Crystal  Space group  Theory  Remark  Formation energy [eV per atom]
CsH2I4K  I422, #97  PET-MAD-S 1.6 (machine-learned potential)  -  -0.99
Ni2CuSn4  R-3m  PET-OMat-S (machine-learned potential)  -  -0.16
Hg4PbSSe4  R3m, #160  DFT (r2SCAN)  -  -0.20
Al2OSi  I-42d, #122  SevenNet-l3i5 (machine-learned potential)  -  -0.95
AuCuIn2Ni2  P3m1, #156  vdW-DF2  doubtful: it includes the strain energy of another functional's geometry  0.21
Cu2Ge  Pnma, #62  DFT (r2SCAN)  -  0.11
FeMnSi2  P2_1, #4  DFT (PBEsol)  -  -0.59
NSn4  Cmce, #64  MACE-MPA-0 (machine-learned potential)  -  0.38